First-principles data

Formula; Symmetry; System; Theory; Remark; Result
diffusion of the interstitial C along the Σ5 (310)[001] symmetric tilt grain boundary in fluorite CoSi2; -; -; DFT-PBEsol; "not checked against measurements; the defect's lowest form includes an antisite, and might come apart; some host atoms leave their sites in the lowest form"; segregation energy referenced to the identical defect in bulk CoSi₂ (negative values favor segregation) -1.07 eV
Si–O bond cleavage in Si(OH)₃-OH via acid hydrolysis with H₃O⁺ in water; -; 6 further explicit waters, etchant at 1 mol/L, associative path; PBE0-D3(BJ)/SMD//B3LYP-D4; "this method missed its lab check; in ωB97M-V/SMD it lies below a neighboring minimum, so is no barrier from that side; probably too high, as the hydronium must stay beside the bond"; "activation free energy ΔG‡ from the isolated reactants to TS1 at 25 °C (H transfer with formation of the Si-O bond) 63.0 kJ mol⁻¹; Gibbs free energy change from the isolated reactants to the second transition state (hydrogen transfer) at 25 °C 58.7 kJ mol⁻¹"
surface step CCHCHCC* → CHCHC* + C2* on Al-terminated ZrAl₃(110) with the D0₂₃ structure; -; -; RPBE//rev-vdW-DF2; not checked against measurements; reaction energy at infinite separation of the adsorbed species 0.48 eV
the reaction SiH4* → SiH3* + H* on Rh(211) precovered with 5.6 Cl per nm²; -; 1.07 nm² cell; rev-vdW-DF2; "this method missed its lab check on clean surfaces' barriers; any barrier to entering the layer is left out; no saddle, as the path falls straight to the products; the top lies below the separated reactants or products"; barrier along the proposed path, relative to the gas-phase reactant -0.25 eV
amorphous GaZnO_x (Ga/Zn = 1/1); -; "O atom (bonded to 1 Ga and 3 Zn; 3.20 Å from the defect) at an O vacancy holding one H (charge +1; as H on metal; the missing O was bonded to 2 Ga and 1 Zn; nearest metals Ga at 1.8 Å, Zn at 2.0 Å, Ga at 3.1 Å, Ga at 3.5 Å and Zn at 3.6 Å)"; LAK on r²SCAN geometries; "such values missed their lab check; a learned potential made the glass; the sign means little, as η is near 1"; electric quadrupole coupling constant C_Q of the O-17 nucleus 3.60 MHz
bare wurtzite ZnO(10-10); -; "surface Zn atom (bonded to 3 O, and to F of the adsorbate; 0.1 Å above the adsorbate-free surface's top heavy atom; Zn-O 1.93 to 2.06 Å, Zn-adsorbate F 1.86 Å; one of 2 alike) beside reacted NF3 (split into FN (on O) and 2 × F (on Zn)), coverage 0.75 per nm²"; HSE06 ΔSCF on r²SCAN+rVV10 geometries; "its lab check passed, but had no case like this; its calibration, in a metal, may not carry over; other products may be lower"; binding energy E_b of the zinc 2p3/2 level with respect to the vacuum level of the surface without adsorbates (calibrated to one measured line) 1026.39 eV
theta-Al2O3; C2/m; F on O's site next to F on O's site, charge -1, spin 1/2, on the O site with 3 Al at a mean 1.83 Å and the O site with 3 Al at a mean 1.79 Å, about C1 symmetry, nucleus: Al with 5 O at 1.88 to 2.04 Å, 2.86 Å from the atom with the most spin; r²SCAN on HSE06 geometries; -; "²⁷Al nuclear quadrupole coupling constant (NQCC) -5.00 MHz; Voronoi spin population of the atom 0.243 electrons"
layer of adsorbed N(CH₃)₂ on aluminum-terminated NiAl (100); -; 1.0 nm² cell; rev-vdW-DF2; -; "φ (coverage 4.0 nm⁻²) 2.68 eV; Bader net charge per adsorbed species (mean) at 4.0/nm² -0.92 e; φ (coverage 5.0 nm⁻²) 2.75 eV; Bader net charge per adsorbed species (mean) at 5.0/nm² -0.90 e; φ (coverage 6.0 nm⁻²) 2.36 eV; Bader net charge per adsorbed species (mean) at 6.0/nm² -0.92 e"
CHOH adsorbed on Al/Cu-terminated θ-CuAl2(101); -; -; rev-vdW-DF2; this method missed its lab check; formation energy E_f with respect to gaseous CH₄, H₂O and H₂ 1.81 eV
β-Si₃N₄; P6₃/m; N-site S, 2c (on the threefold axis) N site, charge -1, no free-carrier scattering, 1e20 defects/cm³, averaged over directions; PBEsol (partly with r²SCAN force constants) + T-matrix and Boltzmann transport; "the same calculation in r2SCAN missed its lab check on dopants that give free carriers; the defect's scattering is probably a little low; this method makes the pure crystal's conductivity far too high; a defect's relative effect may be much too large"; κ_L reduction at 300 K 49 %
monoclinic ZrO₂; -; complex formed by a H interstitial and Zr-site Y, charge +1, spin 1/2, about C1 symmetry, nucleus: Zr with 7 O at 2.06 to 2.31 Å, 2.13 Å from the atom with the most spin; PBEsol on HSE06 geometries; a lower, rearranged state exists; Voronoi spin population of the atom -0.005 electrons
SiH₃SiH₂SiH₂(ads) on Si-terminated t-MoSi₂(112) (Br precoverage = 6.5 nm⁻²); -; 1.24 nm² cell; RPBE//rev-vdW-DF2; "the same calculation in rev-vdW-DF2 missed its lab check on clean surfaces; the surface itself rearranges; the layer rearranges into a higher form than its reference, and a lower one may exist; the layer has a lower arrangement that the search missed"; "ΔE_f [SiH₄(g)/H₂(g) reference] 1.25 eV; adsorption energy penalty vs. the clean surface (positive = weaker binding) 1.44 eV"
hydroxylated MgO(111), with 13.1 bridging OH per nm²; -; band of the antisymmetric N-C stretch of CH3 bonded to N (3 modes per cell) at the reacting site after the step O-H* + Hf(NMe2)4 → O-Hf(NMe2)3* + HNMe2, 0.9 nm² cell; r²SCAN+rVV10; "such values missed their lab check in r2SCAN+rVV10; the product may have lower forms"; "intensity-weighted harmonic frequency ΣI_iω_i/ΣI_i 1163 cm^-1; harmonic frequency of the deuterated isotopologue (D replacing H) 1169 cm^-1"
GaN(0001), with three Cl for every four top Ga atoms; -; "top Ga atom (originally bonded to 3 N and 2 Cl) carrying 1 acnac (the surface has 1 Cl fewer; acnac = 4-iminopent-2-en-2-olate), 1.05 nm² cell"; r²SCAN+rVV10; the polar slab has an unscreened field; "Bader charge of the Ga atom 1.78 e; total net charge on the ligands (Bader) -0.55 e; outward shift of the Ga atom -0.05 angstrom; smallest bond length linking the gallium atom to the surface 1.94 angstrom; residual coordination number of the Ga atom to the surface 3"
hexagonal La₂O₃; -; complex formed by La-site Si and La-site Hf, charge +2, at a 4-fold site of O, C1 but nearly Cs symmetry; PBEsol at r²SCAN's lattice; -; mean Si–O distance (defect Si to 4 O neighbours) 1.671 angstrom
(101̄0) face of α-quartz SiO₂ carrying 7.6 vicinal silanol groups per nm²; -; etch step (*O)3Si(OH) + HF(g) + HF(g) → (*O)2SiF(OH) + *OH + HF(g) (HF breaking the Si-O back bond, with a second HF as the proton's relay), 1.31 nm² cell; transition-state theory on HSE06-D3(BJ)//r²SCAN+rVV10; "r2SCAN+rVV10 missed its lab check on barriers; the products lie above the transition state"; "log₁₀ of the surface reaction rate constant k (s⁻¹) from the adsorbed state at 25 °C -21.4; log₁₀ of the surface reaction rate constant k (s⁻¹) from the adsorbed state at 250 °C -7.3; log₁₀ of the surface reaction rate constant k (s⁻¹) from the adsorbed state at 600 °C 0.2"
monoclinic HfO₂; P2₁/c; complex formed by Hf-site Al and Hf-site Al, charge -1, spin 1/2, about C1 symmetry, nucleus: Hf with 7 O at 2.02 to 2.32 Å, 2.18 Å from the atom with the most spin; r²SCAN on HSE06 geometries; "this charge is never the stable one; the isotropic part lacks core polarization"; "¹⁷⁷Hf Fermi contact hyperfine interaction -2.48 MHz; axial part (A∥ − A_iso)/2 of the ¹⁷⁷Hf hyperfine tensor 1.29 MHz"
unsupported 5-cation-layer (111) slab cleaved from ferroelectric o-Hf₀.₅Zr₀.₅O₂ (Pca21); -; polar axis c, Hf and Zr in alternate planes, at -1.5% biaxial strain, with 1 × (OH⁻ added on the positive face and H⁺ added on the negative face) per 44 Å² cell; LDA on r²SCAN+rVV10 geometries; "not checked against measurements; the bare film is only metastable"; reaction energy relative to the bare film per pair of charges added to the surfaces, with uptake of H₂O (negative if favorable) -2.791 eV
a shorted capacitor of tetragonal (P4mm) PbZr0.5Ti0.5O3 (001) between Cu(001) electrodes; -; 16 cation planes thick, ending in (Zr,Ti)O2 below and PbO above, ordered alloy, fcc Cu strained to fit the film, single domain; RPBE on r²SCAN+rVV10 geometries; "not checked against measurements; an interface reacted"; energy difference between polarization states (up minus down) -1.05 J m-2
InAl3P4; P-43m; interstitial Li, an ordered alloy; r²SCAN with HSE06 band edges; a lower state may be missing; "most positive thermodynamically stable charge state 1 e; lowest thermodynamically stable charge state 0.00 e"
bare (100) facet of TiN; -; band of the umbrella of CH3 bonded to Si (3 modes per cell) at the reacting site after the step SiMe3Cl → SiMe3* + Cl*, 1.2 nm² cell; rev-vdW-DF2; "such values missed their lab check in r2SCAN+rVV10; the product may have lower forms"; intensity-weighted harmonic frequency ΣI_iω_i/ΣI_i 1262 cm^-1
N vacancy with added F near the interface of SiO₂ on the polar faces of GaN; -; 3.9 Å into the GaN from interface 1, the Ga face, (0001), of GaN against SiO2; hybrid DFT (HSE06); "one site in one model; this method missed its lab check"; Fermi level position above the GaN VBM where the stable charge state changes between +2 and 0 2.52 eV
ZB GaAs; -; complex formed by a vacancy on the Ga sublattice and As-site O, net spin 1 μB at charge -1 and 0 μB at charge -2; HSE06 + one-dimensional multiphonon theory; "other routes probably dominate; such values missed their lab check badly, and real capture can be far faster"; "electron capture cross section by direct multiphonon emission at 300 K for the defect in charge state -1 5.3e-22 cm²; electron capture cross section by direct multiphonon emission at 450 K for the defect in charge state -1 1.2e-20 cm²; C_n (300 K, direct multiphonon capture, defect charge q = -1 before capture) 2.5e-14 cm³/s; local Arrhenius activation energy of the electron-capture cross-section σ_n at about 300 K, trap charge -1 before capture 0.23 eV"
wurtzite AlN; -; complex formed by a vacancy on the N sublattice and Al-site Ge, charge -3, spin 1/2, about Cs symmetry, nucleus: Al with 4 N at 1.83 to 2.02 Å, 2.77 Å from the atom with the most spin; PBEsol on HSE06 geometries; the sign means little, as η is near 1; ²⁷Al nuclear quadrupole coupling constant (NQCC) -8.46 MHz